DFT results

monoclinic AuGeSe3 in C2/m, no. 12
functional: r2SCAN+rVV10
mean atomic volume: 25.2 Å³ per atom

orthorhombic Ta2Nb10RhAu3 in Pmmm, no. 47
functional: DFT-r2SCAN
product of resistivity and electron mean free path along the least favourable axis: 15.6 ×10⁻¹⁶ Ω m²

perovskite CuSeO3 in Pnma
functional: DFT-r2SCAN
NV (300 K): 2.4e+20 cm^-3
energy separation to the next valence band of the same spin: 0.00 eV
depth of the opposite-spin valence-band top below the VBM: 0.19 eV

rhombohedral ScIrF6 in R-3, no. 148
functional: r2SCAN shifted to the HSE06 gap with spin–orbit coupling
direct absorption edge (α = 1 μm⁻¹): 4.10 eV
calculated optical absorption onset relative to Eg: 0.22 eV
direct absorption edge (α = 10 μm⁻¹): 5.29 eV
direct absorption coefficient at 589 nm: 0.00 per μm
theoretical maximum power conversion efficiency of a 0.5 μm thick solar cell from direct absorption: 0.0 %

PbTaF7 in P21/m
functional: DFT-r2SCAN
effective mass of electrons: 5.30 m₀

rhombohedral Y8Ge3AsS4 in R-3m, no. 166
functional: DFT-r2SCAN
real permittivity ε′ at 633 nm: 5.6
imaginary permittivity ε″ at 633 nm: 9.7

cubic Sc4PdAg in F-43m, no. 216
functional: DFT-r2SCAN
mean atomic volume: 20.9 Å³ per atom

orthorhombic FeInO3 in Pnma, no. 62
functional: DFT-HSE06
calculated lowest direct bandgap: 3.42 eV

zircon-type praseodymium chromate(V)
functional: r2SCAN+U
net moment of the non-4f electrons: 0.00 μB per formula unit

AcZnSbO5 in C2/c
functional: DFT-HSE06
calculated band gap: 4.02 eV

TaNi2Se2S in P21/m
functional: r2SCAN+rVV10
C46: 21.9 GPa

rhombohedral Ba2Sr2Zn3 in R-3m, no. 166
functional: DFT-r2SCAN
spectral width of the hyperbolic regime: 0.00 eV
average interband contribution to Im(ε) in the 800–2500 nm range: 31

tetragonal HfRu2RhB in P4/mmm, no. 123
functional: DFT-r2SCAN
real permittivity ε′ at 633 nm: 14
imaginary permittivity ε″ at 633 nm: 16

Gd3AlCrS7 in P1
functional: DFT-HSE06
calculated lowest direct bandgap: 1.93 eV

monoclinic CsSbBr4 in P2_1/c, no. 14
functional: r2SCAN+rVV10
abs(CQ) for Sb: 134 MHz
position of the highest-frequency peak in the antimony NQR spectrum: 37.8 MHz

MnV3Se6 in R3
functional: DFT-r2SCAN
DOS at the Fermi level: 0.17 per eV per atom